tetragonal HfO2 (P42/nmc) with cation sites 3.12% occupied by Sr and O sites 1.56% vacant for compensation and 1.56% vacant uncompensated (cell and ions relaxed to zero stress, single Hf31SrO62 SQS cell) was studied in DFT (PBEsol) (remark: the same calculation in r2SCAN+rVV10 missed its lab check; the tetragonal cell is distorted, and is tetragonal only on average), where its energy relative to the polar Pca21 phase equals 41.0 meV per formula unit.
An O atom (neighbours Ga at 1.82 Å (which has 3 O), Ga at 1.86 Å (5 O), Zn at 2.02 Å (5 O); 2.86 Å from the defect) at interstitial H (charge -1; as H on metal; nearest metals Ga at 1.6 Å, Zn at 1.8 Å, Ga at 2.8 Å, Ga at 2.9 Å and In at 3.1 Å) in amorphous indium gallium zinc oxide with an atomic ratio of In:Ga:Zn = 1:4:1 was studied in LAK ΔSCF on r2SCAN geometries (remark: not checked against measurements; a learned potential made the glass; usually not the lowest form at this charge; includes a lasting rearrangement of the glass; without the cell's charged background, about 0.2 eV higher per unit of positive charge), where its core-level O 1s binding-energy shift (relative to its element's mean in the defect-free film) equals -0.57 eV.